First-principles data

crystal  symmetry  method  reflectivity (450 nm) [%]  reflectivity (550 nm) [%]  reflectivity (633 nm) [%]  reflectivity (650 nm) [%]
orthorhombic Ti5Ru6Al  Immm  DFT-r2SCAN  60  59  57  58